amorphous oxide with a metal composition of In:Ga:Zn = 1:1:2, O atom (bonded to 3 In and 1 Zn; 2.82 Å from the defect) at an O vacancy (charge 0; the missing O was bonded to 3 In and 1 Zn; nearest metals In at 1.8 Å, Zn at 1.8 Å, In at 2.2 Å, In at 2.9 Å and Zn at 3.7 Å) | r²SCAN (remark: not checked against measurements; a learned potential made the glass; with the core hole its sign may differ) | initial-state O 1s binding-energy shift (relative to its element's mean in the defect-free film): -0.13 eV | initial-state O 1s binding-energy shift (relative to the same atom without the defect): 0.08 eV
amorphous oxide with a metal composition of In:Ga:Zn = 3:1:1, O atom (bonded to 1 In, 1 Ga and 1 Zn; 3.91 Å from the defect) at an O vacancy holding one H (charge +1; as H on metal; the missing O was bonded to 3 In; nearest metals In at 2.1 Å, In at 2.1 Å, In at 2.1 Å, Ga at 3.5 Å and In at 3.8 Å) | r²SCAN (remark: not checked against measurements; a learned potential made the glass; without the cell's charged background, about 0.2 eV higher per unit of positive charge; with the core hole its sign may differ) | initial-state O 1s binding-energy shift (relative to its element's mean in the defect-free film): 0.29 eV | initial-state O 1s binding-energy shift (relative to the same atom without the defect): 0.05 eV
amorphous oxide with a metal composition of In:Ga:Zn = 1:3:6, O atom (bonded to 1 In, 1 Ga and 2 Zn; 3.15 Å from the defect) at interstitial H (charge +1; as a hydroxyl; nearest metals Zn at 2.4 Å, Zn at 2.5 Å, Zn at 2.6 Å, Zn at 2.8 Å and Zn at 2.9 Å) | r²SCAN (remark: not checked against measurements; a learned potential made the glass; includes a lasting rearrangement of the glass; without the cell's charged background, about 0.2 eV higher per unit of positive charge; with the core hole its sign may differ) | initial-state O 1s binding-energy shift (relative to its element's mean in the defect-free film): 0.05 eV | initial-state O 1s binding-energy shift (relative to the same atom without the defect): -0.06 eV
amorphous InGaZnO$_{4}$ quenched at 270 K/ps, O atom (bonded to 1 In, 1 Ga and 1 Zn; to 2 In, 1 Ga and 1 Zn without the defect; 3.02 Å from the defect) at an O vacancy holding one H (charge +1; as H on metal; the missing O was bonded to 1 In and 3 Zn; nearest metals Zn at 1.9 Å, Zn at 2.3 Å, In at 2.6 Å, Zn at 2.9 Å and Ga at 3.2 Å) | r²SCAN (remark: not checked against measurements; a learned potential made the glass; includes a lasting rearrangement of the glass; without the cell's charged background, about 0.2 eV higher per unit of positive charge; with the core hole its sign may differ) | initial-state O 1s binding-energy shift (relative to its element's mean in the defect-free film): -0.04 eV | initial-state O 1s binding-energy shift (relative to the same atom without the defect): -0.19 eV
amorphous indium-zinc oxide (5:1 In:Zn), O atom (bonded to 3 In and 1 Zn; 2.57 Å from the defect) at an O vacancy holding two H (charge +2; as one H on metal and a hydroxyl; the missing O was bonded to 4 In and 1 Zn; nearest metals Zn at 2.0 Å, In at 2.3 Å, In at 2.6 Å, In at 2.7 Å and In at 2.8 Å) | r²SCAN (remark: not checked against measurements; a learned potential made the glass; without the cell's charged background, about 0.2 eV higher per unit of positive charge; with the core hole its sign may differ) | initial-state O 1s binding-energy shift (relative to its element's mean in the defect-free film): 0.08 eV | initial-state O 1s binding-energy shift (relative to the same atom without the defect): 0.42 eV
amorphous In2O3, O atom (bonded to 4 In; 3.93 Å from the defect) at interstitial H (charge +1; as a hydroxyl; nearest metals In at 2.5 Å, In at 2.5 Å, In at 2.7 Å, In at 2.8 Å and In at 2.9 Å) | r²SCAN (remark: not checked against measurements; a learned potential made the glass; without the cell's charged background, about 0.2 eV higher per unit of positive charge; with the core hole its sign may differ) | initial-state O 1s binding-energy shift (relative to its element's mean in the defect-free film): 0.63 eV | initial-state O 1s binding-energy shift (relative to the same atom without the defect): 0.12 eV
amorphous oxide with a metal composition of In:Ga:Zn = 1:2:1, O atom (bonded to 2 In and 2 Ga; 3.92 Å from the defect) at an O vacancy (charge 0; the missing O was bonded to 1 In and 2 Ga; nearest metals In at 1.6 Å, Ga at 1.7 Å, Ga at 2.1 Å, Ga at 3.5 Å and Ga at 3.7 Å) | r²SCAN (remark: not checked against measurements; a learned potential made the glass; with the core hole its sign may differ) | initial-state O 1s binding-energy shift (relative to its element's mean in the defect-free film): -0.20 eV | initial-state O 1s binding-energy shift (relative to the same atom without the defect): 0.16 eV
amorphous indium-gallium oxide (1:1 In:Ga), O atom (bonded to 1 In and 2 Ga; 3.08 Å from the defect) at an O vacancy (charge 0; the missing O was bonded to 1 In and 2 Ga; nearest metals Ga at 1.5 Å, Ga at 1.6 Å, In at 2.3 Å, In at 3.5 Å and Ga at 3.6 Å) | r²SCAN (remark: not checked against measurements; a learned potential made the glass; includes a lasting rearrangement of the glass; with the core hole its sign may differ) | initial-state O 1s binding-energy shift (relative to its element's mean in the defect-free film): -0.10 eV | initial-state O 1s binding-energy shift (relative to the same atom without the defect): -0.23 eV
amorphous oxide with a metal composition of In:Ga:Zn = 2:1:1, O atom (bonded to 2 In and 2 Zn; 3.32 Å from the defect) at interstitial H (charge -1; as a hydroxyl; nearest metals Ga at 2.3 Å, Zn at 2.5 Å, In at 2.7 Å, In at 2.8 Å and Zn at 2.8 Å) | r²SCAN (remark: not checked against measurements; a learned potential made the glass; it may ionize in a larger cell; metals trap two of the electrons, and in HSE06 such forms are almost never as stable as charge +1; includes a lasting rearrangement of the glass; without the cell's charged background, about 0.2 eV higher per unit of positive charge; with the core hole its sign may differ) | initial-state O 1s binding-energy shift (relative to its element's mean in the defect-free film): 0.21 eV | initial-state O 1s binding-energy shift (relative to the same atom without the defect): 0.13 eV
amorphous oxide with a metal composition of In:Ga:Zn = 10:1:1, O atom (bonded to 3 In and 1 Ga; 3.41 Å from the defect) at an O vacancy (charge 0; the missing O was bonded to 4 In; nearest metals In at 2.0 Å, In at 2.0 Å, In at 2.5 Å, In at 3.0 Å and Zn at 3.4 Å) | r²SCAN (remark: not checked against measurements; a learned potential made the glass; it may ionize in a larger cell; with the core hole its sign may differ) | initial-state O 1s binding-energy shift (relative to its element's mean in the defect-free film): -0.23 eV | initial-state O 1s binding-energy shift (relative to the same atom without the defect): -0.01 eV
amorphous indium-zinc oxide (1:1 In:Zn), O atom (bonded to 3 In and 1 Zn; 3.06 Å from the defect) at an O vacancy (charge 0; the missing O was bonded to 2 In and 1 Zn; nearest metals In at 1.7 Å, Zn at 2.0 Å, In at 2.2 Å, In at 3.1 Å and Zn at 3.8 Å) | r²SCAN (remark: not checked against measurements; a learned potential made the glass; with the core hole its sign may differ) | initial-state O 1s binding-energy shift (relative to its element's mean in the defect-free film): 0.04 eV | initial-state O 1s binding-energy shift (relative to the same atom without the defect): 0.21 eV
amorphous In-Ga-Zn oxide (In:Ga:Zn = 2:1:2), O atom (bonded to 2 In and 1 Zn; 2.94 Å from the defect) at interstitial H (charge -1; as H on metal; nearest metals Zn at 1.7 Å, In at 1.8 Å, In at 2.4 Å, In at 3.1 Å and Zn at 3.6 Å) | r²SCAN (remark: not checked against measurements; a learned potential made the glass; usually not the lowest form at this charge; without the cell's charged background, about 0.2 eV higher per unit of positive charge; with the core hole its sign may differ) | initial-state O 1s binding-energy shift (relative to its element's mean in the defect-free film): -0.68 eV | initial-state O 1s binding-energy shift (relative to the same atom without the defect): -0.30 eV
amorphous indium-zinc oxide (1:3 In:Zn), O atom (bonded to 1 In and 3 Zn; 2.75 Å from the defect) at an O vacancy holding one H (charge +1; as H on metal; the missing O was bonded to 1 In and 3 Zn; nearest metals In at 1.9 Å, Zn at 2.0 Å, Zn at 2.0 Å, Zn at 2.3 Å and Zn at 3.4 Å) | r²SCAN (remark: not checked against measurements; a learned potential made the glass; includes a lasting rearrangement of the glass; without the cell's charged background, about 0.2 eV higher per unit of positive charge; with the core hole its sign may differ) | initial-state O 1s binding-energy shift (relative to its element's mean in the defect-free film): -0.16 eV | initial-state O 1s binding-energy shift (relative to the same atom without the defect): -0.11 eV
amorphous In-Ga oxide (In:Ga = 3:1), O atom (bonded to 3 In and 1 Ga; 3.29 Å from the defect) at interstitial H (charge -1; as a hydroxyl; nearest metals In at 2.6 Å, In at 2.7 Å, In at 2.8 Å, In at 2.9 Å and In at 3.1 Å) | r²SCAN (remark: not checked against measurements; a learned potential made the glass; it may ionize in a larger cell; metals trap two of the electrons, and in HSE06 such forms are almost never as stable as charge +1; without the cell's charged background, about 0.2 eV higher per unit of positive charge; with the core hole its sign may differ) | initial-state O 1s binding-energy shift (relative to its element's mean in the defect-free film): 0.34 eV | initial-state O 1s binding-energy shift (relative to the same atom without the defect): 0.06 eV
amorphous oxide with a metal composition of In:Ga:Zn = 5:1:3, O atom (bonded to 3 In; 1.91 Å from the defect) at interstitial H (charge +1; as a hydroxyl; nearest metals In at 2.3 Å, In at 2.5 Å, In at 2.6 Å, Ga at 2.6 Å and In at 3.2 Å) | r²SCAN (remark: not checked against measurements; a learned potential made the glass; without the cell's charged background, about 0.2 eV higher per unit of positive charge; with the core hole its sign may differ) | initial-state O 1s binding-energy shift (relative to its element's mean in the defect-free film): -0.21 eV | initial-state O 1s binding-energy shift (relative to the same atom without the defect): 0.40 eV
amorphous oxide with a metal composition of In:Ga:Zn = 1:3:2, O atom (bonded to 2 Ga and 1 Zn; 2.58 Å from the defect) at an O vacancy (charge 0; the missing O was bonded to 2 In, 1 Ga and 1 Zn; nearest metals In at 1.8 Å, In at 1.9 Å, Ga at 2.2 Å, Zn at 2.5 Å and Ga at 3.6 Å) | r²SCAN (remark: not checked against measurements; a learned potential made the glass; with the core hole its sign may differ) | initial-state O 1s binding-energy shift (relative to its element's mean in the defect-free film): 0.09 eV | initial-state O 1s binding-energy shift (relative to the same atom without the defect): 0.41 eV
amorphous oxide with a metal composition of In:Ga:Zn = 4:2:3, O atom (bonded to 2 In and 1 Zn; 3.53 Å from the defect) at an O vacancy (charge +2; the missing O was bonded to 2 In and 1 Zn; nearest metals Zn at 2.0 Å, In at 2.4 Å, In at 2.6 Å, In at 3.1 Å and Zn at 3.1 Å) | r²SCAN (remark: not checked against measurements; a learned potential made the glass; without the cell's charged background, about 0.2 eV higher per unit of positive charge; with the core hole its sign may differ) | initial-state O 1s binding-energy shift (relative to its element's mean in the defect-free film): 0.21 eV | initial-state O 1s binding-energy shift (relative to the same atom without the defect): 0.06 eV
amorphous gallium-zinc oxide (2:1 Ga:Zn), O atom (bonded to 3 Ga; to 2 Ga without the defect; 3.22 Å from the defect) at interstitial H (charge -1; as H on metal; nearest metals Ga at 1.7 Å, Ga at 1.8 Å, Ga at 3.2 Å, Ga at 3.3 Å and Ga at 3.6 Å) | r²SCAN (remark: not checked against measurements; a learned potential made the glass; usually not the lowest form at this charge; includes a lasting rearrangement of the glass; without the cell's charged background, about 0.2 eV higher per unit of positive charge; with the core hole its sign may differ) | initial-state O 1s binding-energy shift (relative to its element's mean in the defect-free film): -0.16 eV | initial-state O 1s binding-energy shift (relative to the same atom without the defect): 0.09 eV
amorphous oxide with a metal composition of In:Ga:Zn = 1:4:1, O atom (bonded to 2 Ga and 1 Zn; 3.48 Å from the defect) at interstitial H (charge -1; as a hydroxyl; nearest metals Ga at 2.4 Å, Zn at 2.5 Å, Zn at 2.5 Å, Ga at 2.8 Å and In at 3.0 Å) | r²SCAN (remark: not checked against measurements; a learned potential made the glass; it may ionize in a larger cell; metals trap two of the electrons, and in HSE06 such forms are almost never as stable as charge +1; without the cell's charged background, about 0.2 eV higher per unit of positive charge; with the core hole its sign may differ) | initial-state O 1s binding-energy shift (relative to its element's mean in the defect-free film): -0.34 eV | initial-state O 1s binding-energy shift (relative to the same atom without the defect): 0.07 eV
amorphous oxide with a metal composition of In:Ga:Zn = 3:1:2, O atom (bonded to 3 In and 1 Zn; 2.86 Å from the defect) at interstitial H (charge -1; as H on metal; nearest metals In at 1.8 Å, Ga at 2.2 Å, Zn at 2.3 Å, In at 3.1 Å and In at 3.3 Å) | r²SCAN (remark: not checked against measurements; a learned potential made the glass; usually not the lowest form at this charge; without the cell's charged background, about 0.2 eV higher per unit of positive charge; with the core hole its sign may differ) | initial-state O 1s binding-energy shift (relative to its element's mean in the defect-free film): -0.26 eV | initial-state O 1s binding-energy shift (relative to the same atom without the defect): -0.22 eV
amorphous oxide with a metal composition of In:Ga:Zn = 5:1:6, O atom (bonded to 2 In and 1 Zn; to 3 In and 1 Zn without the defect; 3.27 Å from the defect) at an O vacancy (charge +2; the missing O was bonded to 1 In, 1 Ga and 1 Zn; nearest metals Zn at 2.4 Å, Ga at 2.7 Å, In at 2.8 Å, Zn at 3.2 Å and Zn at 3.3 Å) | r²SCAN (remark: not checked against measurements; a learned potential made the glass; without the cell's charged background, about 0.2 eV higher per unit of positive charge; with the core hole its sign may differ) | initial-state O 1s binding-energy shift (relative to its element's mean in the defect-free film): -0.84 eV | initial-state O 1s binding-energy shift (relative to the same atom without the defect): -0.36 eV
amorphous indium-gallium oxide (2:1 In:Ga), O atom (bonded to 1 In and 2 Ga; 3.14 Å from the defect) at an O vacancy holding one H (charge +1; as H on metal; the missing O was bonded to 2 In and 1 Ga; nearest metals Ga at 1.9 Å, In at 2.0 Å, In at 2.1 Å, Ga at 3.4 Å and In at 3.6 Å) | r²SCAN (remark: not checked against measurements; a learned potential made the glass; without the cell's charged background, about 0.2 eV higher per unit of positive charge; with the core hole its sign may differ) | initial-state O 1s binding-energy shift (relative to its element's mean in the defect-free film): 0.12 eV | initial-state O 1s binding-energy shift (relative to the same atom without the defect): 0.05 eV
amorphous indium-zinc oxide (1:2 In:Zn), O atom (bonded to 2 In and 2 Zn; 2.92 Å from the defect) at an O vacancy holding two H (charge +2; as one H on metal and a hydroxyl; the missing O was bonded to 2 In and 2 Zn; nearest metals Zn at 2.0 Å, In at 2.1 Å, In at 2.6 Å, Zn at 3.0 Å and Zn at 3.0 Å) | r²SCAN (remark: not checked against measurements; a learned potential made the glass; without the cell's charged background, about 0.2 eV higher per unit of positive charge; with the core hole its sign may differ) | initial-state O 1s binding-energy shift (relative to its element's mean in the defect-free film): 0.14 eV | initial-state O 1s binding-energy shift (relative to the same atom without the defect): 0.04 eV